Formula & Symmetry & System & Functional & Remark & Result & measured \\
\hline
KRuO3 & R-3 & +3% biaxial strain in the (0001) plane & DFT (PBEsol) & doubtful: the average over energy may be far from the value at the Fermi level itself, and can even change the other way & density of states within about 0.2 eV of the Fermi energy 0.547 states/eV per atom & - \\
Sn2PdNiS6 & Cm & on the lattice of PdPtSn2S6 & r2SCAN+rVV10 & - & electron band mass 0.49 m_0 & - \\
Mo5NbTi & Fmm2 & - & DFT (r2SCAN) & - & atomic volume 16.0 Å³/atom & - \\
Al2Ga2NP3 & Cm & +2% biaxial strain in the (100) plane, other dimensions held & TPSS & doubtful & electron band mass 0.19 m_0 & - \\
Pb3S2Te & P-3m1 & P-3m1 order with 17% unlike pairs & B1WC & doubtful: it includes the strain energy of another functional's geometry & total energy minus that of the P-3m1 configuration in which 33% of pairs are unlike -0.310 meV per atom & - \\
SnMgSi2O6 & R-3 & - & r2SCANh & - & computed lowest direct bandgap 3.703 eV & - \\
VO & R-3m & started as R-3m & DFT (r2SCAN) & - & lattice constant a 2.643 Å; calculated density 6.386 g cm⁻³; mean nearest-neighbour distance 2.097 Å; smallest separation between any vanadium atom and another atom 2.097 Å & VO (rock-salt, Fm-3m): density = 5.758 g/cm³ (287 K) \\
FeCu3S4 & I-42m & - & DFT (PBEsol) & - & formation energy per atom -0.32 eV per atom & - \\
Nb2Cu3S8 & P-3m1 & on the lattice of Pd3Nb2S8 & rVV10 & - & density of states within about 0.4 eV of the Fermi energy 0.494 states/eV per atom; spin polarization near the Fermi level 2.15 %; max. atomic spin moment m_s 0.195 Bohr magnetons & - \\
Ir6FeRu & P4/mmm & - & DFT (r2SCAN) & - & net magnetic moment μ 0.00 Bohr magnetons per atom & - \\
VWCd2N4 & P-6m2 & - & MS-B86bl & - & net magnetic moment μ 0.12 Bohr magnetons per atom & - \\
Sr2SH2 & P-3m1 & +4.5% shear strain between [1-100] and [0001] & HSE06+BSE & - & median optical transition energy 5.714 eV & - \\